r²SCAN run on SrCaBN2H (space group Pnma) finished: density = 3.08 g/cm³, energy above competing phases = 38 meV/atom, cohesive energy = 4.80 eV/atom
r2SCAN+U run on AgAu2V3O12 (space group C2/c) finished: density = 5.08 g/cm³, energy above competing phases = 70 meV/atom
vdW-DF-cx run on CsLi2NdAs2 (space group P-3m1) finished: density = 4.73 g/cm³, energy above competing phases = 22 meV/atom
r²SCAN run on TiTc (space group Pm-3m) finished: density = 8.20 g/cm³, energy above competing phases = -48 meV/atom, cohesive energy = 6.00 eV/atom, states at Fermi level = 0.79 per eV per atom
r2SCAN+rVV10 run on CdSnBr4 (space group C2/m) finished: density = 4.86 g/cm³, energy above competing phases = 39 meV/atom, cohesive energy = 2.69 eV/atom
r2SCAN+rVV10 run on K3AgTe (space group R3c) finished: density = 2.39 g/cm³, energy above competing phases = 215 meV/atom, cohesive energy = 2.20 eV/atom
r2SCAN+rVV10 run on Sc3AsS3 (space group I4_132) finished: density = 3.44 g/cm³, energy above competing phases = 17 meV/atom, cohesive energy = 5.59 eV/atom
r²SCAN run on Ba4Zn3Si20 (space group Pm-3n) finished: density = 3.84 g/cm³, energy above competing phases = -33 meV/atom, cohesive energy = 4.19 eV/atom, states at Fermi level = 0.13 per eV per atom
r²SCAN run on CsRu2P2 (space group I4/mmm) finished: density = 5.74 g/cm³, energy above competing phases = -94 meV/atom, cohesive energy = 4.75 eV/atom, states at Fermi level = 0.45 per eV per atom
r²SCAN run on Zr2TaC3 (space group Immm) finished: density = 8.97 g/cm³, energy above competing phases = 10 meV/atom, cohesive energy = 7.94 eV/atom, states at Fermi level = 0.22 per eV per atom
r2SCAN+rVV10 run on Hf4In3AlC2 (space group P-6m2) finished: density = 9.83 g/cm³, energy above competing phases = 115 meV/atom, cohesive energy = 5.97 eV/atom, states at Fermi level = 0.44 per eV per atom
r²SCAN run on Na3CuO2 (space group Ibam) finished: density = 3.39 g/cm³, energy above competing phases = 7 meV/atom, cohesive energy = 3.37 eV/atom